Task: estimate the r²SCAN+D3(BJ)-ATM result for a neutral phosphorus vacancy defect (Vac_P) (site 5 of 8) in Al2Ga3In3P8 in Pm, #6 (32-atom cell) (remark: doubtful: the moment doesn't fit the electron count, so bands are partly filled on this k-mesh).
Answer: calculated highest occupied to lowest unoccupied eigenvalue gap 0.000 eV